Calculated properties

IrPt2Cu3 (#47)
functional: OFR2
volume: 13.3 Å³ per atom

RbOsF6 (#166)
functional: r2SCAN
volume: 16.3 Å³ per atom

MgCu5 (#189)
functional: EAM (force field)
volume: 14.1 Å³ per atom

Sc2H2FBr3 (#156)
functional: r2SCAN+D3(BJ)
volume: 16.8 Å³ per atom

Ba3Cu6SiGe2 (#12), C2/m configuration, 67% heteroatomic pairs
functional: PBEsol
volume: 21.1 Å³ per atom

Ni4Ru3Al (Pmmm)
functional: MACE-MPA-0 (machine-learned potential)
volume: 12.4 Å³ per atom

As2S2Te (#139)
functional: PBEsol
volume: 20.9 Å³ per atom

Al5InP2As4 (P3m1), -1% uniaxial strain along [1-100]
functional: HSE06
volume: 22.8 Å³ per atom

Zr2MoSn2Se10 (#156)
functional: r2SCAN+rVV10
volume: 24.9 Å³ per atom

W3VS6Se2 (#156)
functional: r2SCAN+D3(BJ)
volume: 18.4 Å³ per atom

K2BaPtO4 (#119)
functional: PBEsol
volume: 17.0 Å³ per atom

Hg5Se4Te (R3m), -1.5% biaxial strain in the (0001) plane
functional: r2SCAN
volume: 30.3 Å³ per atom